Simulation summary

[LAK ΔSCF on r²SCAN geometries] InGaZnO4 (amorphous), In atom (with a share of the trapped electrons; neighbours O at 2.14, 2.17, 2.18 and 2.23 Å; nearest metal In at 2.70 Å; 1.75 Å from the defect) at an O vacancy (charge 0; the missing O was bonded to 2 In and 1 Zn; nearest metals In at 1.8 Å, In at 1.8 Å, Zn at 2.9 Å, Zn at 3.4 Å and Ga at 3.6 Å) (remark: not checked against measurements; a learned potential made the glass): In 3d binding energy relative to the average for indium in the defect-free film = -0.74 eV
[HSE06 ΔSCF on r²SCAN geometries] amorphous 3:1:2 indium-gallium-zinc oxide, In atom (with a share of the trapped electrons; neighbours O at 2.10, 2.12, 2.29 and 2.55 Å; nearest metal In at 2.84 Å; 2.72 Å from the defect) at interstitial H (charge -1; as a hydroxyl; nearest metals Ga at 2.4 Å, In at 2.6 Å, Zn at 2.7 Å, In at 2.7 Å and In at 2.9 Å) (remark: not checked against measurements; a learned potential made the glass; metals trap two of the electrons, and in HSE06 such forms are almost never as stable as charge +1; includes a lasting rearrangement of the glass; without the cell's charged background, about 0.2 eV higher per unit of positive charge): In 3d binding energy relative to the average for indium in the defect-free film = -0.10 eV
[HSE06 ΔSCF on r²SCAN geometries] amorphous In-Ga-Zn oxide (In:Ga:Zn = 1:1:4), In atom (with a share of the trapped electrons; neighbours O at 2.16, 2.24 and 2.33 Å; nearest metal Zn at 2.65 Å; 4.11 Å from the defect) at an O vacancy holding one H (charge -1; as H on metal; the missing O was bonded to 1 Ga and 3 Zn; nearest metals Ga at 1.7 Å, Zn at 2.0 Å, Zn at 2.5 Å, Zn at 2.6 Å and Zn at 3.3 Å) (remark: not checked against measurements; a learned potential made the glass; it may ionize in a larger cell; metals trap two of the electrons, and in HSE06 such forms are almost never as stable as charge +1; includes a lasting rearrangement of the glass; without the cell's charged background, about 0.2 eV higher per unit of positive charge): In 3d binding energy relative to the average for indium in the defect-free film = -0.37 eV
[HSE06 ΔSCF on r²SCAN geometries] In2O3 (amorphous), In atom (neighbours O at 2.02, 2.08, 2.12, 2.20 and 2.24 Å; nearest metal In at 3.22 Å; 2.21 Å from the defect) at an O vacancy (charge +2; the missing O was bonded to 3 In; nearest metals In at 2.2 Å, In at 2.4 Å, In at 2.6 Å, In at 3.2 Å and In at 3.6 Å) (remark: not checked against measurements; a learned potential made the glass; without the cell's charged background, about 0.2 eV higher per unit of positive charge): In 3d binding energy relative to the average for indium in the defect-free film = 0.20 eV
[r²SCAN ΔSCF] amorphous 2:1:2 indium-gallium-zinc oxide, metal with a share of the trapped electrons at interstitial H (charge -1; with two electrons trapped on metals) (remark: not checked against measurements; a learned potential made the glass; without the cell's charged background, about 0.2 eV higher per unit of positive charge; most sites may ionize in a larger cell; some sites aren't minima in HSE06; most sites include a lasting rearrangement of the glass; most sites are probably less stable than at charge +1): In 3d XPS binding-energy shift from the element's average in the defect-free film (mean over 19 In-occupied sites) = -0.48 eV, minimum In 3d core-level binding-energy shift over 19 In sites (relative to the In mean in the defect-free film) = -0.89 eV, In 3d core-level binding energy shift relative to the In average in the defect-free film (maximum over 19 sites where the atom is In) = -0.09 eV, In 3d XPS binding-energy shift from the element's average in the defect-free film (mean over the 10 sites 4-fold coordinated by O) = -0.56 eV, In 3d XPS binding-energy shift from the element's average in the defect-free film (mean over the 8 sites 5-fold coordinated by O) = -0.37 eV
[LAK ΔSCF on r²SCAN geometries] amorphous 4:1:1 indium-gallium-zinc oxide, metal atom (of those within 4 Å) whose 1s level changes most at an O vacancy (charge +2) (remark: not checked against measurements; a learned potential made the glass; without the cell's charged background, about 0.2 eV higher per unit of positive charge; most sites include a lasting rearrangement of the glass): In 3d XPS binding-energy shift from the element's average in the defect-free film (mean over 13 In-occupied sites) = 0.33 eV, minimum In 3d core-level binding-energy shift over 13 In sites (relative to the In mean in the defect-free film) = -0.68 eV, In 3d core-level binding energy shift relative to the In average in the defect-free film (maximum over 13 sites where the atom is In) = 0.80 eV
[LAK ΔSCF on r²SCAN geometries] non-crystalline In-Zn oxide of metal composition In:Zn = 1:3, In atom (neighbours O at 2.11, 2.14, 2.15, 2.19 and 2.23 Å; nearest metal Zn at 3.05 Å; 1.65 Å from the defect) at an O vacancy (charge +2; the missing O was bonded to 2 In and 2 Zn; nearest metals In at 1.6 Å, Zn at 2.8 Å, In at 2.8 Å, Zn at 3.2 Å and Zn at 3.2 Å) (remark: not checked against measurements; a learned potential made the glass; includes a lasting rearrangement of the glass; without the cell's charged background, about 0.2 eV higher per unit of positive charge): In 3d binding energy relative to the average for indium in the defect-free film = 0.58 eV
[r²SCAN ΔSCF] non-crystalline In-Ga oxide of metal composition In:Ga = 3:1, In atom (with a share of the trapped electrons; neighbours O at 2.09, 2.10, 2.13 and 2.37 Å; nearest metal In at 2.98 Å; 3.73 Å from the defect) at interstitial H (charge -1; as a hydroxyl; nearest metals In at 2.6 Å, In at 2.8 Å, In at 2.8 Å, In at 2.9 Å and Ga at 3.0 Å) (remark: not checked against measurements; a learned potential made the glass; the structure isn't a minimum in HSE06; it may ionize in a larger cell; metals trap two of the electrons, and in HSE06 such forms are almost never as stable as charge +1; includes a lasting rearrangement of the glass; without the cell's charged background, about 0.2 eV higher per unit of positive charge): In 3d binding energy relative to the average for indium in the defect-free film = -0.15 eV
[LAK ΔSCF on r²SCAN geometries] amorphous 2:1:3 indium-gallium-zinc oxide, In atom (with a share of the trapped electrons; neighbours O at 2.19, 2.31, 2.38 and 2.46 Å; nearest metal Zn at 3.14 Å; 3.68 Å from the defect) at interstitial H (charge -1; as a hydroxyl; nearest metals In at 2.5 Å, Zn at 2.7 Å, In at 2.8 Å, In at 2.8 Å and In at 3.1 Å) (remark: not checked against measurements; a learned potential made the glass; it may ionize in a larger cell; metals trap two of the electrons, and in HSE06 such forms are almost never as stable as charge +1; includes a lasting rearrangement of the glass; without the cell's charged background, about 0.2 eV higher per unit of positive charge): In 3d binding energy relative to the average for indium in the defect-free film = -0.66 eV
[HSE06 ΔSCF on r²SCAN geometries] amorphous In-Ga-Zn oxide (In:Ga:Zn = 3:2:1), metal with a share of the trapped electrons at an O vacancy (charge 0) (remark: not checked against measurements; a learned potential made the glass; some sites may ionize in a larger cell; some sites aren't minima in HSE06): In 3d XPS binding-energy shift from the element's average in the defect-free film (mean over 9 In-occupied sites) = -0.53 eV, minimum In 3d core-level binding-energy shift over 9 In sites (relative to the In mean in the defect-free film) = -1.20 eV, In 3d core-level binding energy shift relative to the In average in the defect-free film (maximum over 9 sites where the atom is In) = 0.20 eV, 1σ spread of the In 3d core-level binding-energy shift over 9 sites where that atom is In = 0.39 eV
[HSE06 ΔSCF on r²SCAN geometries] amorphous 5:1:6 indium-gallium-zinc oxide, In atom (neighbours O at 2.08, 2.13, 2.18, 2.26, 2.28 and 2.44 Å; nearest metal In at 3.17 Å; 1.74 Å from the defect) at an O vacancy (charge +2; the missing O was bonded to 4 In; nearest metals In at 1.7 Å, In at 2.1 Å, In at 2.3 Å, In at 2.5 Å and Zn at 3.2 Å) (remark: not checked against measurements; a learned potential made the glass; includes a lasting rearrangement of the glass; without the cell's charged background, about 0.2 eV higher per unit of positive charge): In 3d binding energy relative to the average for indium in the defect-free film = 0.16 eV
[LAK ΔSCF on r²SCAN geometries] non-crystalline In-Ga oxide of metal composition In:Ga = 1:1, In atom (with a share of the trapped electrons; neighbours O at 2.12, 2.32, 2.37, 2.42 and 2.51 Å; nearest metal In at 2.93 Å; 1.87 Å from the defect) at an O vacancy holding one H (charge -1; as H on metal; the missing O was bonded to 3 In; nearest metals In at 1.7 Å, In at 1.9 Å, In at 2.4 Å, Ga at 3.4 Å and In at 3.4 Å) (remark: not checked against measurements; a learned potential made the glass; metals trap two of the electrons, and in HSE06 such forms are almost never as stable as charge +1; without the cell's charged background, about 0.2 eV higher per unit of positive charge): In 3d binding energy relative to the average for indium in the defect-free film = -0.18 eV
[LAK ΔSCF on r²SCAN geometries] amorphous 2:1:1 indium-gallium-zinc oxide, In atom (with a share of the trapped electrons; neighbours O at 2.04, 2.15, 2.28 and 2.29 Å; nearest metal In at 2.78 Å; 2.05 Å from the defect) at an O vacancy holding one H (charge -1; as H on metal; the missing O was bonded to 3 In and 1 Zn; nearest metals In at 2.0 Å, In at 2.1 Å, Zn at 2.3 Å, In at 2.5 Å and Zn at 3.3 Å) (remark: not checked against measurements; a learned potential made the glass; it may ionize in a larger cell; metals trap two of the electrons, and in HSE06 such forms are almost never as stable as charge +1; includes a lasting rearrangement of the glass; without the cell's charged background, about 0.2 eV higher per unit of positive charge): In 3d binding energy relative to the average for indium in the defect-free film = -0.47 eV
[LAK ΔSCF on r²SCAN geometries] non-crystalline In-Ga oxide of metal composition In:Ga = 2:1, In atom (with a share of the trapped electrons; neighbours O at 2.05, 2.09, 2.15 and 2.23 Å; nearest metal In at 2.91 Å; 2.16 Å from the defect) at an O vacancy holding one H (charge -1; as H on metal; the missing O was bonded to 3 In and 1 Ga; nearest metals In at 1.7 Å, Ga at 2.2 Å, In at 2.2 Å, Ga at 2.5 Å and Ga at 3.5 Å) (remark: not checked against measurements; a learned potential made the glass; metals trap two of the electrons, and in HSE06 such forms are almost never as stable as charge +1; without the cell's charged background, about 0.2 eV higher per unit of positive charge): In 3d binding energy relative to the average for indium in the defect-free film = -0.51 eV
[HSE06 ΔSCF on r²SCAN geometries] amorphous 3:1:1 indium-gallium-zinc oxide, In atom (neighbours O at 2.10, 2.12, 2.13, 2.20 and 2.23 Å; nearest metal Zn at 2.87 Å; 2.47 Å from the defect) at interstitial H (charge +1; as a hydroxyl; nearest metals In at 2.5 Å, Zn at 2.6 Å, In at 2.8 Å, In at 2.8 Å and Zn at 2.8 Å) (remark: not checked against measurements; a learned potential made the glass; includes a lasting rearrangement of the glass; without the cell's charged background, about 0.2 eV higher per unit of positive charge): In 3d binding energy relative to the average for indium in the defect-free film = 0.27 eV
[LAK ΔSCF on r²SCAN geometries] non-crystalline In-Zn oxide of metal composition In:Zn = 5:1, In atom (neighbours O at 2.02, 2.08, 2.13, 2.14 and 2.28 Å; nearest metal Zn at 3.03 Å; 2.6 Å from the defect) at an O vacancy (charge +2; the missing O was bonded to 4 In; nearest metals In at 2.3 Å, In at 2.5 Å, In at 2.6 Å, In at 2.7 Å and Zn at 3.2 Å) (remark: not checked against measurements; a learned potential made the glass; without the cell's charged background, about 0.2 eV higher per unit of positive charge): In 3d binding energy relative to the average for indium in the defect-free film = -0.13 eV
[HSE06 ΔSCF on r²SCAN geometries] amorphous 4:2:3 indium-gallium-zinc oxide, In atom (neighbours O at 2.01, 2.08 and 2.08 Å; H at 1.83 Å; nearest metal Ga at 3.17 Å; 1.83 Å from the defect) at an O vacancy holding one H (charge -1; as H on metal; the missing O was bonded to 2 In and 2 Zn; nearest metals In at 2.1 Å, Zn at 2.2 Å, Zn at 2.3 Å, In at 2.4 Å and In at 2.8 Å) (remark: not checked against measurements; a learned potential made the glass; it may ionize in a larger cell; metals trap two of the electrons, and in HSE06 such forms are almost never as stable as charge +1; without the cell's charged background, about 0.2 eV higher per unit of positive charge): In 3d binding energy relative to the average for indium in the defect-free film = 0.56 eV
[r²SCAN ΔSCF] non-crystalline In-Zn oxide of metal composition In:Zn = 1:1, In atom (neighbours O at 2.14, 2.17, 2.25, 2.32 and 2.41 Å; H at 1.81 Å; nearest metal Zn at 3.06 Å; 1.81 Å from the defect) at an O vacancy holding two H (charge 0; as two H on metals; the missing O was bonded to 4 In; nearest metals In at 2.1 Å, In at 2.2 Å, In at 2.2 Å, In at 2.3 Å and Zn at 3.5 Å) (remark: not checked against measurements; a learned potential made the glass): In 3d binding energy relative to the average for indium in the defect-free film = -0.09 eV
[HSE06 ΔSCF] all-amorphous HfO2-on-In3GaZn2O8 stack, In atom (bonded to 5 O at 2.06 to 2.16 Å; 2.6 Å from the defect's centre; 3.2 Å into the amorphous In3GaZn2O8 from the interface) at N on O's site with added H (charge +2; 1.6 Å into the amorphous In3GaZn2O8 from the interface) in a stack (remark: atoms' shifts narrowly missed their lab check; one small model of the interface; includes a wider rearrangement of the stack; a lower structure may be missing): In 3d core-level shift (CLS) referenced to the same atom in the defect-free cell = 0.57 eV
[r²SCAN ΔSCF] amorphous 10:1:1 indium-gallium-zinc oxide, In atom (with a share of the trapped electrons; neighbours O at 2.16, 2.18 and 2.22 Å; nearest metal In at 2.90 Å; 2.62 Å from the defect) at interstitial H (charge -1; as a hydroxyl; nearest metals In at 2.4 Å, In at 2.5 Å, In at 2.5 Å, In at 2.6 Å and In at 3.1 Å) (remark: not checked against measurements; a learned potential made the glass; it may ionize in a larger cell; metals trap two of the electrons, and in HSE06 such forms are almost never as stable as charge +1; includes a lasting rearrangement of the glass; without the cell's charged background, about 0.2 eV higher per unit of positive charge): In 3d binding energy relative to the average for indium in the defect-free film = -0.43 eV
[r²SCAN ΔSCF] amorphous 1:3:2 indium-gallium-zinc oxide, In atom (with a share of the trapped electrons; neighbours O at 2.11, 2.19 and 2.33 Å; nearest metal Ga at 2.99 Å; 2.05 Å from the defect) at an O vacancy holding one H (charge -1; as H on metal; the missing O was bonded to 2 In and 1 Ga; nearest metals Ga at 1.8 Å, In at 1.8 Å, In at 2.0 Å, Ga at 3.2 Å and Ga at 3.2 Å) (remark: not checked against measurements; a learned potential made the glass; it may ionize in a larger cell; metals trap two of the electrons, and in HSE06 such forms are almost never as stable as charge +1; without the cell's charged background, about 0.2 eV higher per unit of positive charge): In 3d binding energy relative to the average for indium in the defect-free film = -1.00 eV
[HSE06 ΔSCF on r²SCAN geometries] amorphous 1:1:2 indium-gallium-zinc oxide, In atom (with a share of the trapped electrons; neighbours O at 2.08, 2.31, 2.38 and 2.38 Å; nearest metal Zn at 2.53 Å; 2.63 Å from the defect) at an O vacancy (charge 0; the missing O was bonded to 2 In and 2 Zn; nearest metals Zn at 1.7 Å, In at 2.2 Å, In at 2.6 Å, Zn at 3.0 Å and Ga at 3.1 Å) (remark: not checked against measurements; a learned potential made the glass): In 3d binding energy relative to the average for indium in the defect-free film = -0.53 eV
[HSE06 ΔSCF] a-SiO2 on a-InGaZnO4 (model 2), In atom (bonded to 5 O at 2.00 to 2.47 Å; 0.1 Å into the amorphous InGaZnO4 from the interface) in a stack (remark: atoms' shifts narrowly missed their lab check; one small model of the interface): In 3d core-electron binding energy shift (ΔCEBE), with the a-InGaZnO4 interior average set to zero = 0.44 eV